DFT results

thortveitite-type Mg2As2O7 | r²SCAN+U | calculated minimum direct band gap: 4.31 eV
triclinic Ca2Fe3O7 [P-1, #2] | r²SCANh | r²SCANh bandgap Eg: 1.49 eV | offset of the lowest direct bandgap above the fundamental bandgap with the r2SCANh hybrid functional: 0.15 eV
orthorhombic RbAlO2 [P212121, #19] | PBE | net magnetization: 0.0 μB/atom
Mo5Si2N8 [R3m] | r2SCAN | volume: 10 Å^3/atom
orthorhombic GdSn3N5 [Cmcm, #63] | PBE | shear modulus: 90 GPa | modulus of elasticity: 227 GPa
tetragonal AcSeF [P4/nmm, #129] | r²SCAN+rVV10 | volume: 22 Å^3/atom
rhombohedral Lu2Cr15Al2 [R-3m, #166] | PBE | shear modulus: 57 GPa | modulus of elasticity: 155 GPa
hexagonal Sc3Ni [P6322, #182] | PBE | heat of formation: -0.1 eV per atom
monoclinic BaHPO4·H2O [P21, #4] | HSE06 | calculated VBM–CBM gap: 6.7 eV
tetragonal RbBr2Cl [P4/mmm, #123] | r2SCAN | volume: 43 Å^3/atom
Co2V4O13 [C2/m], temperature: 1200 | PET-MAD corrected by r²SCAN+U | average linear CTE (300–1200 K, MD with a DFT-corrected MLIP): 5.7 10⁻⁶/K | thermal expansion anisotropy (max − min over the cell axes) from 300 K to 1200 K in MD with a DFT-corrected potential: 7.7 10⁻⁶/K | magnitude of the mean CLTE, 300 K to 1200 K: 5.7 10⁻⁶/K
HgHfCl6 [R-3] | r²SCAN+rVV10 | density ρ: 4.95 g/cm³ | energy above the lowest-energy combination of other phases: 25 meV/atom | cohesive energy (E_coh): 3.56 eV per atom
Mn3W2O12 [P-3] | PBE | volume: 12 Å^3/atom
Co2O2(SO4)·2H2O [I-4] | r²SCAN+rVV10 | net magnetization: 0.0 μB/atom
hexagonal KSrAu2Si2 [P-6m2, #187] | r2SCAN | net magnetization: 0.0 μB/atom
Cs2HfO3 [Cmcm] | B3LYP | net magnetization: 0.0 μB/atom